First-principles data

When an antiparallel bilayer of PtS2 on GaS midway between AbbA BaC and AbbA CbA stacking (sites lettered from the bottom, anions in capitals, strained to a common lattice) is calculated with r²SCAN+rVV10 (remark: not checked against measurements), the energy relative to AbbA BaC stacking is 14.97 meV per unit cell, the interlayer spacing between the facing atomic planes is 3.212 Å and the electrostatic potential step (vacuum above minus below) is -119.2 mV.
When an antiparallel HfS$_2$/GaS heterobilayer with AbbA AcB stacking (HfS$_2$ on top) (sites lettered from the bottom, anions in capitals, strained to a common lattice) is calculated with LDA (remark: not checked against measurements), the energy relative to AbbA BaC stacking is 44.37 meV per unit cell, the interlayer spacing between the facing atomic planes is 3.518 Å and the electrostatic potential step (vacuum above minus below) is -160.2 mV.
We ran r²SCAN+rVV10 on an antiparallel SnS$_2$/GaS heterobilayer with AbbA AcB stacking (SnS$_2$ on top) (sites lettered from the bottom, anions in capitals, strained to a common lattice) (remark: not checked against measurements) and found that its energy relative to AbbA BaC stacking is 67.22 meV per unit cell, its interlayer spacing between the facing atomic planes is 3.789 Å and its electrostatic potential step (vacuum above minus below) is -12.1 mV.
We ran HSE06-D3(BJ) on r²SCAN+rVV10 geometries on an antiparallel bilayer of ZrS2 on GaSe midway between AbbA BaC and AbbA CbA stacking (sites lettered from the bottom, anions in capitals, strained to a common lattice) (remark: not checked against measurements; sensitive to the layer spacing, which this method didn't relax) and found that its energy relative to AbbA BaC stacking is 10.60 meV per unit cell.